Computed values

Compound, Space group, Case, Method, Result
La6Sb3PSe2, C2/m, -, PBEsol, formation energy -1.57 eV per atom
CdHgZn2Te4, Cm, "+1% biaxial strain in the (001) plane, other dimensions held", HSE06@PBE, calculated band gap 0.99 eV